Within r2SCAN, KSrRhF₆ (potassium strontium rhodium fluoride) (P312, #149) (remark: without LO-TO splitting) is found to have a top zone-centre optical mode of 528 1/cm.

Within MACE-MPA-0 (machine-learned potential), intermetallic LaNi₃Ag₂ (Cmmm, #65) (remark: without LO-TO splitting) is found to have a top zone-centre optical mode of 239 1/cm.

YCuIn5 (P4/mmm) was studied in r2SCAN (remark: without LO-TO splitting), where its top zone-centre optical mode equals 169 1/cm.

BaZnSi (barium zinc silicide) (P6₃/mmc, #194) was studied in MACE-MPA-0 (machine-learned potential) (remark: without LO-TO splitting), where its top zone-centre optical mode equals 214 1/cm.

Within PET-OMat-S (machine-learned potential), AgGaGeSe4 (I-4) (remark: without LO-TO splitting) is found to have a top zone-centre optical mode of 258 1/cm.

Within HSE06, Co₂B (dicobalt boride) (I4/mcm, #140) (remark: without LO-TO splitting) is found to have a top zone-centre optical mode of 685 1/cm.

SrCdSn₂O₆ (strontium cadmium tin oxide) (R3, #146) was studied in r2SCAN (remark: without LO-TO splitting), where its top zone-centre optical mode equals 747 1/cm.

Within PBEsol, Sc₃N₂ (scandium nitride) (P3̄m1, #164) ((0001)-plane biaxial strain: +1.5%) (remark: without LO-TO splitting) is found to have a top zone-centre optical mode of 525 1/cm.

intermetallic Ir₂PdZn₃ (Cmmm, #65) was studied in HSE06 (remark: without LO-TO splitting), where its top zone-centre optical mode equals 231 1/cm.

Within rVV10, Mo₂ReSSe₅ (Cm, #8) (-2.4% equibiaxial strain in (001), other strain components zero) (remark: without LO-TO splitting) is found to have a top zone-centre optical mode of 365 1/cm.

K2CdSiS4 (C2) was studied in r2SCAN (remark: without LO-TO splitting), where its top zone-centre optical mode equals 507 1/cm.

Ba₂RuAlO₆ (barium ruthenium aluminum oxide) (Fm3̄m, #225) was studied in r2SCAN (remark: not the ground state; without LO-TO splitting), where its top zone-centre optical mode equals 724 1/cm.

Within PET-OMat-S (machine-learned potential), ZnTl2SnAs4 (I-42m) (on the lattice of ZnIn2SnAs4) (remark: without LO-TO splitting) is found to have a top zone-centre optical mode of 217 1/cm.

Within PET-MAD-S 1.6 (machine-learned potential), AgCu2AsTe4 (I-42m) (remark: without LO-TO splitting) is found to have a top zone-centre optical mode of 188 1/cm.

Within r2SCAN, In₂Al₅As₄P₃ (R3m, #160) (remark: without LO-TO splitting) is found to have a top zone-centre optical mode of 449 1/cm.

intermetallic CaLaPd (Cmcm, #63) was studied in r2SCAN (remark: without LO-TO splitting), where its top zone-centre optical mode equals 170 1/cm.

ordered AlP₀.₂₅As₀.₂₅Sb₀.₅ (R3m, #160) (under +3.6% shear between [11̄00] and [112̄0]) was studied in PET-MAD-S 1.6 (machine-learned potential) (remark: without LO-TO splitting), where its top zone-centre optical mode equals 422 1/cm.

Ba₂IrO₄ (barium iridium oxide) (I4/mmm, #139) ((110)-plane biaxial strain: +0.5%) was studied in HSE06 (remark: without LO-TO splitting), where its top zone-centre optical mode equals 582 1/cm.

Within PBEsol, Mn2CSb (P63/mmc) (remark: without LO-TO splitting) is found to have a top zone-centre optical mode of 589 1/cm.

Sn₄S₅ (tin sulfide) (I4/m, #87) was studied in HSEsol (remark: without LO-TO splitting), where its top zone-centre optical mode equals 212 1/cm.

Within r2SCAN, ScSF (P4/nmm) (on the lattice of YSF) (remark: without LO-TO splitting) is found to have a top zone-centre optical mode of 315 1/cm.

Nb₂MoO₈ (niobium molybdenum oxide) (Cmm2, #35) was studied in PBEsol (remark: without LO-TO splitting), where its top zone-centre optical mode equals 936 1/cm.

Within r2SCAN, CaCo₂Si₂ (calcium cobalt silicide) (I4/mmm, #139) (+2.4% equibiaxial strain in (001), other strain components zero) (remark: without LO-TO splitting) is found to have a top zone-centre optical mode of 372 1/cm.

Sr₃Hf₂PbO₉ (strontium hafnium lead oxide) (P3̄m1, #164) was studied in PBEsol (remark: without LO-TO splitting), where its top zone-centre optical mode equals 835 1/cm.

Within PBEsol, V4SiC2S (P-6m2) (remark: without LO-TO splitting) is found to have a top zone-centre optical mode of 682 1/cm.

Within SevenNet-l3i5 (machine-learned potential), intermetallic ZrVW₂ (P4/mmm, #123) (remark: doubtful: it relaxed to a cell whose proportions differ from the given one's by over 8%; without LO-TO splitting) is found to have a top zone-centre optical mode of 292 1/cm.

YLi4Ag (F-43m) was studied in r2SCAN (remark: without LO-TO splitting), where its top zone-centre optical mode equals 531 1/cm.

Mg2Sc6N (Fm-3m) was studied in r2SCAN (remark: without LO-TO splitting), where its top zone-centre optical mode equals 400 1/cm.

Within PBEsol, NaLa₂TaO₆ (sodium lanthanum tantalum oxide) (P2₁/c, #14) (remark: without LO-TO splitting) is found to have a top zone-centre optical mode of 725 1/cm.

MgSn₄Se₅ (magnesium tin selenide) (R3̄m, #166) ((0001)-plane biaxial strain: -1%) was studied in PET-OMat-S (machine-learned potential) (remark: without LO-TO splitting), where its top zone-centre optical mode equals 232 1/cm.

ScAlCl₆ (scandium aluminum chloride) (C2, #5) (fixed YAlCl₆ cell) was studied in r2SCAN+D3(BJ) (remark: without LO-TO splitting), where its top zone-centre optical mode equals 374 1/cm.

Within r2SCAN, Ga₃Al₂BP₆ (P3m1, #156) (remark: without LO-TO splitting) is found to have a top zone-centre optical mode of 725 1/cm.